Simulation summary

| Formula | Space group | Case | Functional | Result | experiment |
|---|---|---|---|---|---|
| KAs4O6I | P6/mmm | - | DFT (r2SCAN) | electronic permittivity 4.10 | - |
| Zr2TaCN2 | R3m | - | DFT (r2SCAN) | formation energy -1.3 eV per atom | - |
| orthorhombic HgMg2Sr2 | Immm, No. 71 | - | DFT (r2SCAN) | net magnetic moment 0.0 μB per atom | - |
| rhombohedral Sn2LiCsO3 | R-3c, No. 167 | - | r2SCAN+rVV10 | mean electron effective mass 0.58 electron masses | - |
| orthorhombic Pb3O4 (trilead tetraoxide) | Pbam, No. 55 | - | DFT (r2SCAN) | electronic permittivity 5.91; lowest optical vibration 31 cm⁻¹; highest vibration at Γ, with the longitudinal shift 518 cm⁻¹ | - |
| LiCuSb2S4 | P21/m | - | r2SCAN+rVV10 | formation energy -0.6 eV per atom | - |
| monoclinic Sn2BiNaTe4 | C2/m, No. 12 | - | DFT (r2SCAN) | electronic permittivity 26.87 | - |
| defect chalcopyrite cadmium selenogallate | - | - | hybrid DFT (HSE06) | computed band gap 2.4 eV | band gap 2.43 eV (single crystal, photoelectric measurements) |
| tetragonal AuHf | P4/nmm, No. 129 | - | DFT (r2SCAN) | density 16.17 g/cm³; energy above competing phases -24 meV/atom; cohesive energy 5.48 eV/atom; states at Fermi level 0.47 per eV per atom | - |
| orthorhombic RaTe2O5 | P2_12_12_1, No. 19 | temperature: 300 | DFT (r2SCAN) | lattice thermal conductivity in its best direction at 300 K by the Boltzmann equation in r2SCAN 0.90 W/(m K); mean lattice thermal conductivity with one isotope of each element at 300 K by the Boltzmann equation in r2SCAN 0.77 W/(m K); share of the heat-carrying phonons' scattering that is by four-phonon collisions at 300 K by the Boltzmann equation in r2SCAN 15 %; free path beyond which half of the heat is carried at 300 K by the Boltzmann equation in r2SCAN 8.2 nm | - |
| TiSiAs | P4/nmm | - | DFT (r2SCAN) | formation energy -0.7 eV per atom | - |
| rhombohedral AlGeTe3 | R-3, No. 148 | - | r2SCAN+D4 | volume 30 Å³ per atom | - |